DFT results

Task: estimate the HSE06 result for an O vacancy (charge +1; the missing O was bonded to 3 In; nearest metals In at 1.8 Å, In at 2.0 Å, In at 2.2 Å, Zn at 3.2 Å and Zn at 3.4 Å) in InGaZnO$_{4}$ in a low-density amorphous state at 4.75 g/cm³ (remark: not checked against measurements; a learned potential made the glass).
Answer: energy measured from the midpoint of the two neighbouring charge states' energies (never thermodynamically stable if positive) 0.74 eV

Q: What does HSE06 give for an O vacancy (charge +1; the missing O was bonded to 3 Ga; nearest metals Ga at 1.8 Å, Ga at 1.9 Å, Ga at 2.6 Å, Ga at 3.1 Å and Ga at 3.5 Å) in amorphous Ga$_{2}$O$_{3}$ (a-Ga$_{2}$O$_{3}$) (remark: not checked against measurements; a learned potential made the glass)?
A: The energy measured from the midpoint of the two neighbouring charge states' energies (never thermodynamically stable if positive) is 1.75 eV.

Task: estimate the HSE06 result for an O vacancy (charge +1; the missing O was bonded to 1 In, 1 Ga and 1 Zn; nearest metals Zn at 1.7 Å, Ga at 1.9 Å, In at 2.6 Å, Ga at 3.0 Å and Ga at 3.0 Å) in amorphous In-Ga-Zn-O (In:Ga:Zn = 1:3:2) (remark: not checked against measurements; a learned potential made the glass).
Answer: energy measured from the midpoint of the two neighbouring charge states' energies (never thermodynamically stable if positive) 0.67 eV